Calculated properties

hcp Cd (space group P63/mmc), (0001) surface, 10.6 Å film by PBEsol+D3(BJ) => electron work function 3.94 eV [experiment: Cd (P63/mmc): work function = 4.22 eV (polycrystal or average over low-index faces)]
NiFeTe₂(112̄0) surface (space group #164), 7.8 Å slab by PBE+rVV10L (remark: doubtful) => electron work function 4.32 eV
ReSTe (space group P63mc), sheet, 2 layers by MS2 (remark: doubtful) => electron work function 3.87 eV
SnSi₃CGe₃(010) surface (space group #8), 7.7 Å slab by DFT-PBEsol => electron work function 4.74 eV
distrontium cuprate (Sr₂CuO₃) (space group #71), (001) face, 18.8 Å slab by DFT-PBE => electron work function 2.00 eV
PtNiSn2 (space group Pnnm), (010) surface, 7.1 Å film by DFT-PBE => electron work function 4.29 eV
FeB-type TiSi (space group Pnma), (001) surface, 7.5 Å film by DFT-PBEsol => electron work function 4.11 eV
VCr3B3C (space group Amm2), (010) surface, 4.4 Å film by DFT-PBEsol (remark: doubtful) => electron work function 4.57 eV